Compound	Space group	System	Theory	Lowest zone-centre optic mode frequency (negative when imaginary) [cm⁻¹]
AlB2P2As	Imm2	at 5 GPa	DFT-r2SCAN	120.1